Simulation summary

Crystal  Symmetry  System  Functional  Remark  Result
gaseous [MgF2]2  -  name: magnesium difluoride dimer  r2SCAN-D4//ωB97X-D3(BJ)  this method's mean absolute error is over its lab check's limit  vertical ionization potential 11.61 eV
Zn and Si co-doped wurtzite AlN (16.7% and 16.7% of cation sites, respectively)  -  no applied stress, one quasirandom Al32Zn8Si8N48 supercell, lowest-energy route found for polarity inversion of 48 f.u., path unconstrained  DFT-LDA  not checked against measurements  energy barrier for polarization reversal 93.7 meV per formula unit
glassy TiO2  -  reaction Ti-O + HF → Ti-F + H-O of one molecule with one Ti-O bond, single reaction site picked for a low TS: breaking bond 1.88 Å, first shell of attacked Ti 6 O, first shell of leaving O 3 Ti, angles to the bond at leaving atom 94° and 131°  r2SCAN+rVV10  a learned potential made the glass; the attacked bond doesn't fully break; a higher saddle may lie on the way  calculated Γ-point band gap of the cell at the transition state 2.98 eV
gas-phase reaction Co(dmamp)2 → Co(dmamp) + dmamp  -  dmamp: 1-dimethylamino-2-methyl-2-propoxo  PBE0-D3(BJ)  not checked against measurements  BDE at 298 K 446.5 kJ/mol; entropy of reaction at 298 K and 1 bar 251 J/(mol K)
gaseous HfCl3(NHMe)⁺  -  doublet, cation of: trichloro(methylamido)hafnium  ωB97X-D3(BJ)  -  q_Hirshfeld(Hf) 0.80 e; q_Hirshfeld per Cl atom -0.09 e; Hirshfeld charge on the methylamido ligand 0.46 e; net Hirshfeld spin population at the Hf site 0.03; unpaired spin population on each chlorine from Hirshfeld analysis 0.00; Hirshfeld spin population on the methylamido ligand 0.93
4H-SiC  P63mc  vacancy–Mg defect pair (VC–MgSi), at the h site of C and the k site of Si, spin moment 0 μB in charge state 0 and 1 μB in charge state -1  r2SCAN meta-GGA  such values missed their lab check  E_rel (q = 0, from the q = -1 geometry) 0.44 eV; dimensionless Huang–Rhys coupling constant S for the defect relaxing in charge state 0 from its charge -1 geometry 9.2; ħΩ (charge 0, 0/-1 configuration coordinate) 42 meV; E_rel (q = -1, from the q = 0 geometry) 0.40 eV; dimensionless Huang–Rhys coupling constant S for the defect relaxing in charge state -1 from its charge 0 geometry 8.6; ħΩ (charge -1, 0/-1 configuration coordinate) 40 meV
gaseous MoO2(acac)2⁺  -  doublet, cation of: bis(acetylacetonato)dioxomolybdenum  ωB97X-D3(BJ)  -  q_Hirshfeld(Mo) 0.95 e; lowest Hirshfeld charge on a terminal O atom bonded to the central Mo -0.33 e; highest Hirshfeld (stockholder) charge on a single-atom oxygen ligand of the molybdenum center -0.29 e; least positive Hirshfeld charge on one acetylacetonato ligand 0.10 e; most positive Hirshfeld charge on one acetylacetonato ligand 0.56 e; net Hirshfeld spin population at the Mo site 0.00
H-covered 4H-SiC(000-1)  -  neutral N atom on Si's site, 0.98 nm² cell  r2SCAN+rVV10  includes a rearrangement of the surface; the dopant has lost some of that site's bonds  mean length of the N atom's bonds to the host (in the second atomic layer) 1.53 Å; mean length of the N atom's bonds to the host (in the fourth atomic layer) 1.58 Å
gas-phase reaction Si(OCH3)3(CH2CH2CH3) + SiH3OH → Si(OCH3)2(OSiH3)(CH2CH2CH3) + CH3OH  -  second reactant: a molecular model of a lone silanol, in its smallest model; surface modeled: silica  ωB97X-D3(BJ)  -  activation entropy at 298 K and 1 bar relative to the separated reactants on the singlet surface -200.8 J/(mol K); zero-point energy correction to the activation enthalpy from separated reactants (singlet pathway) 1.1 kJ/mol
clean Mo(110)  -  N atom (in H3N2; bonded to H and N, and to 2 Mo of the surface) of the adsorbed product of the step N2H4 → NHNH2* + H* (N2H4 dissociates at a bond to H), adsorbed at a surface density of 0.89 × 10¹⁴ per cm²  RPBE ΔSCF on r2SCAN+rVV10 geometries  the product may have lower forms  N 1s binding energy (referenced to the Fermi level, calibrated to one measured line) 399.27 eV
the aqueous cleavage of the Ge-H bond of Ge(SiH3)3-H (a cluster model of SiGe) by F⁻  -  3 further explicit waters, etchant at 1 mol/L, an alternative to the lowest path found, direct path with no adduct  ωB97M-V/SMD//B3LYP-D4  this method missed its lab check; ωB97M-V's barriers for Ge and SiGe are far above those from measured etch rates  Gibbs free energy barrier at 25 °C (largest rise from the reactants or any preceding minimum) 191.0 kJ/mol
α-GaN  -  H–Ge defect pair (H_i–Ge_Ga), spin state with total moment 1 μB for defect charge +1 and 0 μB for defect charge 0, metastable form of the defect at charge +1  DD-r2SCAN  one charge is never the lowest (negative U); the pair isn't bound at some charges; such values missed their lab check  E_rel (q = +1, from the q = 0 geometry) 1.05 eV; dimensionless Huang–Rhys coupling constant S for the defect relaxing in charge state +1 from its charge 0 geometry 25; ħΩ (charge +1, +1/0 configuration coordinate) 38 meV; E_rel (q = 0, from the q = +1 geometry) 1.32 eV; dimensionless Huang–Rhys coupling constant S for the defect relaxing in charge state 0 from its charge +1 geometry 25; ħΩ (charge 0, +1/0 configuration coordinate) 50 meV
removal of one chlorine atom from an isolated IrCl(PF3) molecule to leave Ir(PF3)  -  -  ωB97M-V//ωB97X-D3(BJ)  not checked against measurements  bond dissociation energy (BDE) at 0 K 3.44 eV
the gas-phase dissociative electron attachment e⁻ + Sn(CH2tBu)Cl3 → Sn(CH2tBu)Cl2 + Cl⁻  -  -  r2SCAN-D4//ωB97X-D3(BJ)  not checked against measurements  thermochemical threshold E_th(0 K) 0.09 eV
o-phase Hf0.5Zr0.5O2(100) on an amorphous SiO2 layer  -  Zr atom (bonded to 6 O at 2.03 to 2.29 Å and 1 H at 2.15 Å; bonded to the added H; 1.1 Å into the orthorhombic Hf0.5Zr0.5O2 from the interface) at interstitial H (charge -1; 0.4 Å into the amorphous SiO2 from the interface) in a stack  PBEsol ΔSCF on HSE06 geometries  atoms' shifts narrowly missed their lab check; one small model of the interface; the alloy is an ordered stand-in  core-level Zr 3d binding-energy shift (relative to the mean line inside the orthorhombic Hf0.5Zr0.5O2 without the defect) -0.22 eV; initial-state part of the Zr 3d shift (relative to the mean line inside the orthorhombic Hf0.5Zr0.5O2 without the defect) -0.32 eV; total minus initial-state Zr 3d binding-energy shift, both referenced to the average inside orthorhombic Hf0.5Zr0.5O2 without the defect 0.10 eV
In-Ga-O in the amorphous phase (In:Ga at. ratio 1:1)  -  O atom (neighbours Ga at 1.87 Å (which has 4 O), In at 2.10 Å (6 O), In at 2.11 Å (6 O); H at 2.11 Å; 2.11 Å from the defect) at interstitial H (charge 0; as H on metal; nearest metals Ga at 1.9 Å, Ga at 2.5 Å, In at 2.7 Å, Ga at 2.7 Å and In at 2.7 Å)  r2SCAN meta-GGA  a learned potential made the glass; this form is never the stable one in HSE06  s-like net spin within the atom's PAW radius 0.005 electrons; p contribution to the atom's net spin in its projector augmented-wave (PAW) sphere 0.148 electrons